Computed values

| Formula | Symmetry | Case | Functional | Remark | Result |
|---|---|---|---|---|---|
| α-quartz SiO$_2$ | - | substitutional Ba impurity at the Si site | DFT-r2SCAN | this charge state isn't settled | shortest Ba–O separation, defect charge +2 2.54 angstrom; displacement of Ba from the lattice site in charge state +2 1.55 angstrom; shortest Ba–O separation, defect charge +1 2.40 angstrom; displacement of Ba from the lattice site in charge state +1 1.46 angstrom; shortest Ba–O separation, defect charge -1 2.39 angstrom; displacement of Ba from the lattice site in charge state -1 1.22 angstrom |
| cassiterite (SnO$_2$) | - | substitutional Ba impurity at the Sn site | DFT-r2SCAN | - | shortest Ba–O separation, defect charge +2 2.29 angstrom; displacement of Ba from the lattice site in charge state +2 0.71 angstrom; shortest Ba–O separation, defect charge 0 2.25 angstrom; displacement of Ba from the lattice site in charge state 0 0.54 angstrom; shortest Ba–O separation, defect charge -1 2.31 angstrom; displacement of Ba from the lattice site in charge state -1 0.55 angstrom |
| monoclinic Ga$_2$O$_3$ | - | substitutional Ba impurity at the Ga site, 4i lattice site, nearest-neighbour shell of 4 O atoms, mean separation 1.85 Å | DFT-r2SCAN | this charge state isn't settled | shortest Ba–O separation, defect charge +3 2.47 angstrom; displacement of Ba from the lattice site in charge state +3 1.20 angstrom |
| monoclinic HfO$_2$ | P2$_1$/c | substitutional Ba impurity at the Hf site | DD-RSH-CAM | - | shortest Ba–O separation, defect charge +4 2.37 angstrom; displacement of Ba from the lattice site in charge state +4 0.62 angstrom; shortest Ba–O separation, defect charge +3 2.41 angstrom; displacement of Ba from the lattice site in charge state +3 0.43 angstrom; shortest Ba–O separation, defect charge +1 2.35 angstrom; displacement of Ba from the lattice site in charge state +1 0.53 angstrom |
| monoclinic ZrO$_2$ | P2$_1$/c | substitutional Ba impurity at the Zr site | DD-RSH-CAM | - | shortest Ba–O separation, defect charge -1 2.37 angstrom; displacement of Ba from the lattice site in charge state -1 0.44 angstrom; shortest Ba–O separation, defect charge -2 2.34 angstrom; displacement of Ba from the lattice site in charge state -2 0.23 angstrom |
| α-Al2O3 | R-3c | Ba on Al's site | DFT-r2SCAN | - | shortest Ba–O separation, defect charge 0 2.20 angstrom; displacement of Ba from the lattice site in charge state 0 0.60 angstrom; shortest Ba–O separation, defect charge -1 2.22 angstrom; displacement of Ba from the lattice site in charge state -1 0.61 angstrom |
| GaInZnO$_4$ | R3m | substitutional Ba impurity at the In site | DFT-r2SCAN | - | shortest Ba–O separation, defect charge 0 2.42 angstrom; displacement of Ba from the lattice site in charge state 0 0.42 angstrom; shortest Ba–O separation, defect charge -1 2.49 angstrom; displacement of Ba from the lattice site in charge state -1 0.48 angstrom |